DFT results

At the r²SCAN+U+rVV10 level, Tl4CrI6 [P4/mnc] shows a theoretical smallest valence-to-conduction band separation at the same k-point of 0.80 eV and a theoretical SOC-corrected band gap of 0.73 eV.